First-principles data

Formula & Symmetry & System & Method & Result \\
\hline
Ni2Ir3Ge2Si3 & Cmmm, orthorhombic & lattice parameters set to Co3Ni2Ge2Si3 values & DFT (LDA) & density of states within about 0.2 eV of the Fermi level 0.383 states/eV per atom \\
ordered Ge0.5Si2.5N4 & R-3m, rhombohedral & +1.5% biaxial strain in (0001), no Poisson relaxation & DFT-PBEsol & static dielectric constant 13.9 \\
Ti2PbBaO6 & Pmm2, orthorhombic & +3% equibiaxial strain in (001) & DFT-PBE & hole mass (harmonic mean over directions) 0.930 m_e \\
SO6I2 & C2/c & +2.25% shear strain between [010] and [100] & PET-OMat-S+D3(BJ) (machine-learned potential) & energy relative to the unstrained cell 1.024 meV/atom; shear stress 0.877 GPa \\